Calculated properties

r²SCAN+rVV10 gives ZrO2:Pb (Pca2₁, 3.12% cation-site substitution, 1.56% of O sites vacant for charge balance) (at zero stress, single quasirandom Zr31PbO63 supercell without domain walls, tensor axes: 1 long axis, 3 along P (P = 0 in fluorite)) (remark: not checked against measurements) a piezoelectric coefficient d33 of -2.3 pm/V, a piezoelectric coefficient d31 of -2.5 pm/V, a piezoelectric coefficient d32 of -4.0 pm/V, a piezoelectric coefficient d15 of -3.0 pm/V, a piezoelectric coefficient d24 of 8.4 pm/V and an effective piezoelectric coefficient d33,f of a clamped film along c of -4.37 pm/V. r²SCAN gives Zr5CSb3 (#193) (geometry optimized at the r²SCAN level) a mean Fermi velocity v_F of 2.58 ×10⁵ m/s. r²SCAN gives a Ga atom (bonded to 4 O; 3.69 Å from the defect) at an O vacancy (charge +2; the missing O was bonded to 2 Ga and 1 Zn; nearest metals Ga at 1.8 Å, Zn at 2.0 Å, Ga at 2.1 Å, Ga at 3.3 Å and Ga at 3.7 Å) in amorphous InGaZnO4 of low density (5.53 g/cm³) (remark: not checked against measurements; a learned potential made the glass; without the cell's charged background, about 0.2 eV higher per unit of positive charge; with the core hole its sign may differ) a Ga 1s binding energy shift in the initial-state approximation, relative to the Ga mean in the pristine film of 0.39 eV and an initial-state Ga 1s core-level shift (CLS) from the same atom's binding energy in the pristine structure of 0.21 eV. B2GP-PLYP-D3(BJ)//ωB97X-D3(BJ) gives the gas-phase dissociative electron attachment e⁻ + SiH2(NH2) → SiH2 + NH2⁻ (remark: not checked against measurements) a thermodynamic threshold energy at 0 K of 2.85 eV. ωB97M-V//ωB97X-D3(BJ) predicts that the gas-phase ion-pair formation e⁻ + FeBr2(CO) → FeBr2⁻ + CO⁺ + e⁻ (remark: not checked against measurements) has a thermodynamic threshold energy at 0 K of 12.44 eV. HSE gives wurtzite GaN with 33.3% Ca and 16.7% Nb on the cation sublattice (zero pressure, one Ga24Ca16Nb8N48 SQS, single-domain state) (remark: the same calculation in r2SCAN+rVV10 missed its lab check; uncertain, as one strain is very soft; functionals disagree widely) a piezoelectric coefficient d33 of 5.1 pm/V. harmonic transition-state theory on RPBE//rev-vdW-DF2 gives the reaction Hacac* → acac* + H* on Al-terminated θ-CuAl2(001) (Hacac: acetylacetone (enol), acac: acetylacetonate) (remark: the surface itself rearranges) a log10 of the reverse rate constant in s⁻¹ at 300 °C, per site at unit coverages of 3.1. HSE gives the Ti_Hf–V_O center in monoclinic hafnium oxide (#14) (charge 0, spin 1, on the O site with 3 Hf at a mean 2.08 Å, about C1 symmetry, nucleus: O with 4 Hf at 2.10 to 2.30 Å, 6.01 Å from the atom with the most spin) an integrated p spin density inside the atomic PAW sphere of 0.005 electrons.